Sc3AsN (Cmcm) by DFT-r2SCAN → E_form -1.50 eV atom⁻¹
LiLa4AgO8 (Cmmm, orthorhombic) by DFT-r2SCAN → E_form -2.94 eV atom⁻¹
LaPdAs2 (Cmcm) by DFT-r2SCAN → E_form -1.06 eV atom⁻¹
Rh2Zr2O7 (Fd-3m, cubic) by DFT-r2SCAN → E_form -2.37 eV atom⁻¹
C2O2Cl4 (P21/c, monoclinic) by r²SCAN+rVV10 → E_form -0.62 eV atom⁻¹
CaPdPtAl5 (Imm2, orthorhombic) by DFT-r2SCAN → E_form -0.76 eV atom⁻¹
Ti4C2As (Cmcm, orthorhombic) by DFT-r2SCAN → E_form -1.00 eV atom⁻¹
CsNaP3 (Fmmm, orthorhombic) by r²SCAN+rVV10 → E_form -0.49 eV atom⁻¹
Pd8AuGa2 (Immm) by DFT-r2SCAN → E_form -0.37 eV atom⁻¹
Mg17RhZn11 (Cm, monoclinic) by DFT-r2SCAN → E_form -0.12 eV atom⁻¹
Ca2AgCoN2 (Pmmm) by DFT-r2SCAN → E_form -0.56 eV atom⁻¹
Cs3Cu5O4 (P21/c, monoclinic) by DFT-r2SCAN → E_form -0.95 eV atom⁻¹
KBi2Cl7 (P-1) by r²SCAN+rVV10 → E_form -1.47 eV atom⁻¹
CaZnGaAl2 (I4mm) by DFT-r2SCAN → E_form -0.41 eV atom⁻¹
Y4Sc (I4/mmm, tetragonal) by DFT-r2SCAN → E_form 0.07 eV atom⁻¹
Rh9Ir2Cu (P4/mmm, tetragonal) by DFT-r2SCAN → E_form 0.01 eV atom⁻¹